tetragonal CdBeSe₂ (#115)
functional: rVV10
remark: doubtful: the cell and its end members may not have kept one structure
energy of mixing ΔE_mix (reference states: BeSe and CdSe, both in space group F4̄3m): 73.80 meV atom⁻¹

rhombohedral InTi₂N (#166)
functional: r²SCAN-L
volume: 14.4 Å3/atom